Calculations on an extra C atom in amorphous Ta50Si20N30 (mean over cells) with r2SCAN on a learned potential's geometries (remark: a learned potential made the glass; too high, as those sites weren't relaxed in DFT) yield a median energy of its other sites above the most stable of 2.65 eV.